{"formula": "monoclinic Ta₂PAsO₁₀", "sg": "Pm", "case": "at 10 GPa", "xc": "DFT (LDA)", "remark": "doubtful", "near-Fermi-level density of states (DOS, window half-width ≈ 0.4 eV) [states/eV per atom]": 0.075}
{"formula": "orthorhombic Ge₂InSb₃Se₈", "sg": "C222", "xc": "DFT (r2SCAN)", "near-Fermi-level density of states (DOS, window half-width ≈ 0.4 eV) [states/eV per atom]": 0.211}
{"formula": "hexagonal TaSiC₂", "sg": "P6₃mc", "xc": "DFT (r2SCAN)", "near-Fermi-level density of states (DOS, window half-width ≈ 0.4 eV) [states/eV per atom]": 0.232}
{"formula": "Cu2SnS3", "sg": "Cm", "case": "+2% uniaxial strain along [100], other dimensions held", "xc": "DFT (LDA)", "near-Fermi-level density of states (DOS, window half-width ≈ 0.4 eV) [states/eV per atom]": 0.376}